Simulation summary

* SiH2Cl2(ads) → SiH2Cl(ads) + Cl(ads) on TiSi2(111) (C54 phase, Si termination, Br precoverage 8.8 nm⁻²), supercell area of 1.36 nm²: r2SCAN+rVV10//rev-vdW-DF2 (remark: not checked against measurements; the surface itself rearranges; the layer rearranges into a lower form than its reference; an adsorbed state may be short-lived; the layer has a lower arrangement that the search missed; the search may have missed a lower arrangement of the layer; may include a further rebuilding of the surface; the layer is metastable) ΔE_rxn (species adsorbed separately) 0.81 eV
* CH2CHCHO + O → CHCHCHO + OH reaction with all species adsorbed on Cu(111): optB88-vdW//rev-vdW-DF2 (remark: not checked against measurements) ΔE_rxn (species adsorbed separately) 0.00 eV
* the reaction CH3NC(CH)O* + O* → CH3NC(C)O* + OH* on Ru(10-11): RPBE//rev-vdW-DF2 (remark: not checked against measurements) ΔE_rxn (species adsorbed separately) 0.29 eV
* (001)-(2×1) surface of Si, clean away from the reaction site, reaction SiH2* → Si* + H2(g) (elimination from an adsorbed fragment; the group's H leaves with one of its own H atoms) bridging neighbouring atoms of two dimers in one row (Si and Si), 2.36 nm² supercell: RPBE//r2SCAN+rVV10 (remark: not checked against measurements; the reference surface relaxed to a lower form) reaction energy with products at infinite separation 1.02 eV, surface reaction energy excluding product desorption 1.02 eV, desorption energy E_des (gaseous product) 0.00 eV
* the reaction Mo((CH3)3CN)2(N(CH3)2)2* → Mo(CH3C(CH2)(CH3)N)((CH3)3CN)(N(CH3)2)2* + H* on Si-terminated tetragonal MoSi2(112): r2SCAN+rVV10//rev-vdW-DF2 (remark: this method puts whole depositions too far uphill) ΔE_rxn (species adsorbed separately) -0.61 eV
* dissociation of Ni(CH3C(O)CHC(CH2)O)* into Ni* and CH3C(O)CHC(CH2)O* on Si-terminated NiSi2(111): r2SCAN+rVV10//rev-vdW-DF2 (remark: this method puts whole depositions too far uphill) ΔE_rxn (species adsorbed separately) 0.19 eV
* amorphous SiO2 with 4.1 OH/nm², reaction O-H* + MoO2Br2 → O-MoO2Br* + HBr, surface cell area 1.45 nm²: optB88-vdW//r2SCAN+rVV10 (remark: not checked against measurements; one patch of a glass that a learned potential made; the slab has a lower form) reaction energy from the separated reactants to the adsorbed products -0.26 eV, reaction energy from the separated reactants to the separated products 0.13 eV, desorption energy E_des of the gas-phase product 0.39 eV
* clean Ge(001)-(2×1) with its surface layer replaced by Si, reaction Ge2H6(g) → GeH3* + GeH3* (dissociative adsorption; the two halves go to facing atoms of two dimer rows) at whichever two nearby dimer atoms give the lowest path (bare Si and bare Si), 2.56 nm² supercell: HSE06-D3(BJ)//r2SCAN+rVV10 (remark: not checked against measurements; a state with two lone dangling bonds may have a lower, spin-polarized form) reaction energy from separated reactants to product -2.42 eV